Simulation summary

DFT (PBEsol) run on ordered Mg0.5Zn0.5O (space group C2/m), pressurized to 2.5 GPa finished: volume = 9.4 Å^3/atom